Computed values

According to r2SCAN on r2SCAN+rVV10 geometries, the reaction Si-O + CH3OH → Si-OCH3 + H-O of one molecule with one Si-O bond in BPSG with an atomic ratio B:P:Si = 3:2:14 (modeled as Si28B6P4O75) (single site chosen for low TS energy, bond length: 1.66 Å, attacked Si coordination: 4 O, leaving O coordination: 1 P + 1 Si, bond angle at that O: 123°) (remark: not checked against measurements; the glass is a bond-switching model; other bonds change too; includes a lasting rearrangement of the glass) has a pre-reactive complex energy relative to the separated reactants (free molecule and empty glass) of -0.23 eV.
At the r2SCAN+rVV10 level, the reaction As-Se + HF → As-F + H-Se of one molecule with one As-Se bond in amorphous As2Se3 (at one 2.41 Å bond picked for a low transition state, with the attacked As bonded to 3 Se, and the leaving Se to 2 As at an angle of 89° to the bond) (remark: not checked against measurements; a learned potential made the glass) shows a pre-reactive complex energy relative to the separated reactants (free molecule and empty glass) of -0.46 eV.
At the PBE0-D3(BJ) on r2SCAN+rVV10 geometries level, the reaction Zn-O + NH3 → Zn-NH2 + H-O of one molecule with one Zn-O bond in amorphous phase of ZnSnO3 (one representative scissile bond (2.09 Å), attacked Zn centre bound to 4 O, leaving-group O bound to 2 Sn and 1 Zn at 95° and 140° to the scissile bond) (remark: not checked against measurements; a learned potential made the glass; other bonds change too; the search is unsure in glasses with a metal) shows a pre-reactive complex energy relative to the separated reactants (free molecule and empty glass) of 1.38 eV.
According to PBE0-D3(BJ) on r2SCAN+rVV10 geometries, the reaction Ti-O + H2 → Ti-H + H-O of one molecule with one Ti-O bond in amorphous phase of SrTiO3 (one typical site, d(Ti–O) = 1.99 Å, ∠Ti–O–X = 86°, 97° and 101° to this bond, attacked Ti coordination 5 O, leaving O coordination 2 Ti + 2 Sr) (remark: not checked against measurements; a learned potential made the glass; the search is unsure in glasses with a metal) has a pre-reactive complex energy relative to the separated reactants (free molecule and empty glass) of 0.48 eV.
At the r2SCAN+rVV10 level, the reaction Si-O + CH3OH → Si-OCH3 + H-O of one molecule with one Si-O bond in organosilicate glass (SiCOH) with one methyl group to each Si (modelled as Si22C22O33H66) (at one 1.63 Å bond picked for a low product, with the attacked Si bonded to 4 O, and the leaving O to 2 Si at an angle of 128° to the bond) (remark: not checked against measurements; the glass is a bond-switching model) shows a pre-reactive complex energy relative to the separated reactants (free molecule and empty glass) of -0.11 eV.
At the rev-vdW-DF2 on r2SCAN+rVV10 geometries level, the reaction Sn-O + H2O → Sn-OH + H-O of one molecule with one Sn-O bond in amorphous phase of SnO2 (local geometry of one site selected for a low transition state: Sn–O 1.93 Å, Sn–O–Sn 128°, 5 O nearest neighbours at the attacked Sn, 2 Sn at the leaving O) (remark: not checked against measurements; a learned potential made the glass; the search is unsure in glasses with a metal) shows a pre-reactive complex energy relative to the separated reactants (free molecule and empty glass) of -0.19 eV.
At the rev-vdW-DF2 on r2SCAN+rVV10 geometries level, the reaction Si-Si + HBr → Si-Br + H-Si of one molecule with one Si-Si bond in hydrogenated amorphous silicon carbide (SiC:H) with 42% H (modelled as Si40C44H60) (at one 2.31 Å bond picked as typical, with the attacked Si bonded to 1 H, 2 C and 1 Si, and the leaving Si to 2 C and 2 Si at angles of 103°, 113° and 114° to the bond) (remark: not checked against measurements; the glass is a bond-switching model) shows a pre-reactive complex energy relative to the separated reactants (free molecule and empty glass) of 0.44 eV.
According to PBE0-D3(BJ) on r2SCAN+rVV10 geometries, the reaction Si-O + HF → Si-F + H-O of one molecule with one Si-O bond in amorphous phase of Na2Si2O5 (a single typical 1.64 Å bond between the attacked Si (bound to 4 O) and the leaving O (bound to 2 Si, bond angle 130°)) (remark: not checked against measurements; a learned potential made the glass; other bonds change too; the search is unsure in glasses with a metal) has a pre-reactive complex energy relative to the separated reactants (free molecule and empty glass) of -0.98 eV.
According to rev-vdW-DF2 on r2SCAN+rVV10 geometries, the reaction Ge-Se + H2O → Ge-OH + H-Se of one molecule with one Ge-Se bond in amorphous phase of GeSe (one Ge–Se–Ge linkage of 94° picked for low TS energy, reacting bond 2.43 Å, with 2 Se and 2 Ge on the attacked Ge and 2 Ge on the leaving Se) (remark: not checked against measurements; a learned potential made the glass) has a pre-reactive complex energy relative to the separated reactants (free molecule and empty glass) of -0.14 eV.
At the r2SCAN+rVV10 level, the reaction Ta-O + H2S → Ta-SH + H-O of one molecule with one Ta-O bond in amorphous phase of Ta2O5 (local geometry of one site selected for a low transition state: Ta–O 1.84 Å, Ta–O–Ta 141°, 6 O nearest neighbours at the attacked Ta, 2 Ta at the leaving O) (remark: not checked against measurements; a learned potential made the glass; other bonds change too; the search is unsure in glasses with a metal) shows a pre-reactive complex energy relative to the separated reactants (free molecule and empty glass) of -0.02 eV.
According to PBE0-D3(BJ) on r2SCAN+rVV10 geometries, the reaction Si-O + HCl → Si-Cl + H-O of one molecule with one Si-O bond in amorphous SiO2 of ordinary density, built by bond switching (at one 1.64 Å bond picked for a low transition state, with the attacked Si bonded to 4 O, and the leaving O to 2 Si at an angle of 113° to the bond) (remark: not checked against measurements; the glass is a bond-switching model) has a pre-reactive complex energy relative to the separated reactants (free molecule and empty glass) of -0.29 eV.
At the r2SCAN on r2SCAN+rVV10 geometries level, the reaction Al-O + H2S → Al-SH + H-O of one molecule with one Al-O bond in amorphous phase of LaAlO3 (for one 1.73 Å Al–O bond chosen for a low-energy transition state, attacked Al bonded to 4 O, leaving O bonded to 2 Al and 1 La at 114° and 138° to that bond) (remark: not checked against measurements; a learned potential made the glass; other bonds change too; the search is unsure in glasses with a metal; includes a lasting rearrangement of the glass) shows a pre-reactive complex energy relative to the separated reactants (free molecule and empty glass) of 1.44 eV.
According to PBE0-D3(BJ) on r2SCAN+rVV10 geometries, the reaction In-O + H2 → In-H + H-O of one molecule with one In-O bond in amorphous phase of InGaZnO4 (one representative bond (d = 2.18 Å), attacked In with 5 O neighbours, leaving O with 1 Ga, 1 Zn and 1 In neighbours at 114° and 126° to the bond) (remark: not checked against measurements; a learned potential made the glass; the search is unsure in glasses with a metal) has a pre-reactive complex energy relative to the separated reactants (free molecule and empty glass) of 1.09 eV.
At the r2SCAN+rVV10 level, the reaction Si-Si + NH3 → Si-NH2 + H-Si of one molecule with one Si-Si bond in amorphous SiO_x network with stoichiometry x = 1.75 (represented by Si40O70) (for a typical Si–Si bond of 2.35 Å, with 3 O and 1 Si neighbors on the attacked atom and 3 O and 1 Si on the leaving atom, whose other bonds make angles of 102°, 103° and 132° with this bond) (remark: not checked against measurements; the glass is a bond-switching model) shows a pre-reactive complex energy relative to the separated reactants (free molecule and empty glass) of -0.58 eV.
At the r2SCAN+rVV10 level, the reaction Si-O + H2S → Si-SH + H-O of one molecule with one Si-O bond in amorphous organosilicate dielectric (SiCOH) with a CH2 bridge fraction of 0.25 (model composition Si32C16O48H32) (representative scissile bond of 1.62 Å, attacked Si center bearing 3 O and 1 C, departing O 2-fold coordinated by Si with a bond angle of 133°) (remark: not checked against measurements; the glass is a bond-switching model) shows a pre-reactive complex energy relative to the separated reactants (free molecule and empty glass) of -0.60 eV.
According to PBE0-D3(BJ) on r2SCAN+rVV10 geometries, the reaction B-N + H2S → B-SH + H-N of one molecule with one B-N bond in sp²-bonded amorphous phase of BN (for one representative 1.46 Å B–N bond, attacked B coordinated by 3 N, leaving N by 3 B, at 121° and 129° to the breaking bond) (remark: not checked against measurements; the glass is a bond-switching model) has a pre-reactive complex energy relative to the separated reactants (free molecule and empty glass) of -0.50 eV.